DFT results

crystal, case, method, remark, result
otherwise H-saturated Ge(110) surface, "band of the Ge-P stretch of PH2 bonded to Ge (mixed with the motion of the slab's own bonds; one mode per cell) at the reacting site after the step PH3(g) → PH2* + H* (at two bonded surface atoms (bare Ge and bare Ge)), lateral cell size 1.4 nm²", rev-vdW-DF2, not checked against measurements; the product may have lower forms, "integrated IR absorption intensity per cell, polarised along the surface normal 0.8 km/mol"
otherwise H-passivated Si(001)-(2×1) surface, "band of the Si-Si stretch of SiH3 bonded to Si (mixed with the motion of the slab's own bonds; 2 modes per cell) at the reacting site after the step Si2H6(g) → SiH3* + SiH3* (at the two atoms of one dimer (bare Si and bare Si)), lateral cell size 2.4 nm²", rev-vdW-DF2, not checked against measurements; the product may have lower forms, "integrated IR absorption intensity per cell, polarised along the surface normal 0.1 km/mol"
amorphous SiO2 with a surface OH density of 4.1 nm⁻², "band of the bend of OH bonded to Si (mixed with the motion of the slab's own bonds; Si-O stretch of OH bonded to Si; the 3rd highest in wavenumber of 4 such; one mode per cell) at the reacting site before the step O-H* + SiMe3(NMe2) → O-SiMe2(NMe2)* + CH4, lateral cell size 1.5 nm²", GGA-PBEsol, "not checked against measurements; one small patch, and a learned potential made the glass; less sure, as it couples to atoms that were held; rough, from few k-points", "IIR per cell (in-plane, x + y) 190 km/mol"
"GaAs(100)-(2×2), ending in As dimers with one H each", "band of the As-H stretch of AsH bonded to As and two Ga (4 modes per cell), lateral cell size 1.3 nm²", r²SCAN+rVV10, not checked against measurements, "integrated IR absorption intensity per cell, polarised along the surface normal 48 km/mol"
β-Si3N4(0001) with 6.0 OH/nm² and 6.0 NH/nm², "band of the bend of OH bonded to Si (mixed with the bend of NH bonded to two Si; motion of the slab's own bonds; 9 modes per cell), lateral cell size 1.5 nm²", rev-vdW-DF2, not checked against measurements, "integrated IR absorption intensity per cell, polarised along the surface normal 220 km/mol"
"GaN(0001), with OH on three in four of the top Ga atoms and H2O on the rest", "band of the torsion of OH bonded to Ga (the 4th highest in wavenumber of 4 such; one mode per cell), 1.0 nm² cell", GGA-PBEsol, "not checked against measurements; the slab has an unscreened polarization field; rough, from few k-points", "IIR per cell (in-plane, x + y) 8.4 km/mol"
clean (111) surface of aluminum, "band of the symmetric Hf-Cl stretch of Cl bonded to Hf (one mode per cell) at the reacting site after the step HfCl4 → HfCl3* + Cl*, lateral cell size 1.1 nm²", rev-vdW-DF2, not checked against measurements; the product may have lower forms, "integrated IR absorption intensity per cell, polarised along the surface normal 13 km/mol"
amorphous Al2O3 with a surface OH density of 7.2 nm⁻², "band of the bend of OH bonded to two Al (the 5th highest in wavenumber of 6 such; one mode per cell), lateral cell size 1.1 nm²", GGA-PBEsol, "not checked against measurements; one small patch, and a learned potential made the glass", "integrated IR absorption intensity per cell, polarised along the surface normal 0.4 km/mol"
bare Ru(0001), "band of the symmetric Mo-O stretch of O bonded to Mo and Ru (one mode per cell) at the reacting site after the step MoO2Cl2 → MoO2Cl* + Cl*, 1.0 nm² cell", rev-vdW-DF2, not checked against measurements; the product may have lower forms, "integrated IR absorption intensity per cell, polarised along the surface normal 1.0 km/mol"
hydroxylated (111) facet of bixbyite-structured In2O3 with 3.4 bridged OH groups/nm², "band of the bend of OH bonded to two In (3 modes per cell), lateral cell size 1.8 nm²", GGA-PBEsol, "not checked against measurements; rough, from few k-points", "IIR per cell (in-plane, x + y) 150 km/mol"
"hydroxylated m-ZrO2(-111) surface (coverages in nm⁻²: terminal OH 2.3, bridging OH 2.3, H2O 2.3)", "band of the O-H stretch of hydrogen-bonded OH bonded to two Zr (3 modes per cell), lateral cell size 1.3 nm²", rev-vdW-DF2, not checked against measurements, "integrated IR absorption intensity per cell, polarised along the surface normal 42 km/mol"
hydroxylated (-111) face of monoclinic-phase HfO2 with singly coordinated OH at 2.3 nm⁻² and bridging OH at 2.3 nm⁻², "band of the bend of OH bonded to two Hf (mixed with the skeletal bend at OH bonded to two Hf; symmetric Hf-O stretch of OH bonded to two Hf; the 5th highest in wavenumber of 5 such; 2 modes per cell) at the reacting site before the step O-H* + O-HfCl3* → (O)2HfCl2* + HCl (earlier: HfCl4 binds at O-H and loses Cl as HCl), lateral cell size 1.3 nm²", rev-vdW-DF2, "not checked against measurements; less sure, as it couples to atoms that were held", "integrated IR absorption intensity per cell, polarised along the surface normal 20 km/mol"
"amorphous Si2N2O with 1.7 NH2, 3.4 OH and 3.4 NH per nm²", "band of the antisymmetric N-H stretch of NH2 bonded to Si (2 modes per cell), 1.2 nm² cell", GGA-PBEsol, "not checked against measurements; one small patch, and a learned potential made the glass; rough, from few k-points", "IIR per cell (in-plane, x + y) 91 km/mol"
AlN(0001) with OH and H2O coadsorbed in a 3:1 ratio and occupying all top-layer Al sites, "band of the scissor of OH2 bonded to Al (the higher in wavenumber of 2 such; one mode per cell), lateral cell size 1.0 nm²", rev-vdW-DF2, not checked against measurements; the slab has an unscreened polarization field, "integrated IR absorption intensity per cell, polarised along the surface normal 12 km/mol"